HSE06@PBE run on MoW3Se6Te2, sheet, +2% uniaxial strain in its plane, at right angles to a shortest lattice vector finished: calculated E_g (direct) = 1.820 eV
PBE0@PBE run on β-Ge3N4 (P63/m), -1% (0001) biaxial strain finished: calculated band-gap energy = 4.1 eV
DFT (PBE) run on AgTi (Pm-3m) finished: elastic constant C12 = 103.2 GPa, elastic constant C44 = 65.22 GPa, maximum site-projected spin moment = 0.744 μ_B, isotropic Poisson ratio (VRH) = 0.368
DFT (PBEsol) run on NiAs-type TiAs (P63/mmc), -0.8% biaxial strain in the (0001) plane finished: cell volume per atom = 17 A^3/atom
PBEsol+D3 run on MgCd2Zn3O6 (C222), +1% biaxial strain in the (010) plane finished: calculated band-gap energy = 0.6 eV
EAM (force field) run on AlCu2Co (R3m) (remark: without LO-TO splitting) finished: top zone-centre optical mode = 290 cm-1
DFT (PBEsol) run on Ru2Sr3O5Br2 (I4/mmm), -3% (001) biaxial strain finished: cell volume per atom = 17 A^3/atom
DFT (PBEsol) run on VN (P63/mmc), +1% equibiaxial strain in (0001), other strain components zero finished: calculated band-gap energy = 0.0 eV; vs lab value: unstrained VN (NaCl type, Fm-3m): band gap 0 eV (a metal, no gap)
PBE0@PBE run on Sn2LaKO6 (P4/mmm), at 2.5 GPa finished: calculated E_g (direct) = 4.666 eV
DFT (PBEsol) run on MoZrHf2N4 (P3m1), -1% (0001) biaxial strain finished: ε_zz (z normal to the (0001) plane) = 0.693 %
DFT (PBEsol) run on TiNbO4 (P-421m) finished: crystal density = 5.125 g cm⁻³, mean NN distance = 1.986 angstrom, lattice parameter a = 4.719 angstrom, c-axis lattice parameter = 5.959 angstrom, mean bond length between the Ti site and its 6 nearest neighbours = 1.994 angstrom
MACE-MPA-0 (machine-learned potential) run on rock-salt NdSe (Fm-3m) finished: longitudinal sound velocity v_l (polycrystalline) = 3.876 km s⁻¹, S-wave velocity of the polycrystalline material = 1.973 km s⁻¹, Debye temperature derived from elastic moduli = 220.2 K